{"compound": "reaction SiH3CH3* → CH3* + SiH3* on Si-terminated tetragonal MoSi2(112) precovered with 12.1 O per nm²", "system": "surface cell area 1.24 nm²", "method": "harmonic transition-state theory on optB88-vdW//rev-vdW-DF2", "remark": "the same calculation in rev-vdW-DF2 missed its lab check on clean surfaces' barriers; the surface itself rearranges; the layer has a lower arrangement that the search missed; may include a further rebuilding of the surface; only an estimate, as no saddle converged", "log10 of the forward rate constant in s⁻¹ (200 °C)": -4.6, "log10 of the forward rate constant in s⁻¹ (300 °C)": -2.0, "log10 of the forward rate constant in s⁻¹ (400 °C)": -0.1}
{"compound": "uncoated MgO(100) substrate", "system": "ordered monolayer of the alcohol C18H38O (R-OH → RO* + H*, R = octadecyl, H* on a surface anion), packing density 3.79 molecules/nm², 1 per supercell", "method": "rev-vdW-DF2", "remark": "not checked against measurements; protons moved, so the layer isn't quite the equation's product", "reaction energy per molecule (from the uncoated surface and the gas, negative if favourable) [eV]": -2.12, "reaction energy per area (from the uncoated surface and the gas, negative if favourable) [eV/nm²]": -8.0}